Simulation summary

Within RPBE//rev-vdW-DF2, breakdown of Mo(CO)6 already adsorbed on molybdenum (110) into Mo(CO)5* and CO* (remark: this method puts whole depositions too far uphill) is found to have a reaction energy (each species adsorbed separately) of -0.84 eV.
monoclinic HfO2 (P21/c) alloyed with Ga and Ta at 12.5% and 12.5% of the metal sites, respectively (relaxed lattice parameters and positions (zero stress), one Hf24Ga4Ta4O64 SQS, no configurational averaging) was studied in r2SCAN+rVV10, where its mean Bader charge of Ga equals 2.03 e, its mean Bader charge of Hf equals 2.72 e, its mean Bader charge of Ta equals 3.04 e and its mean Bader charge of O equals -1.34 e.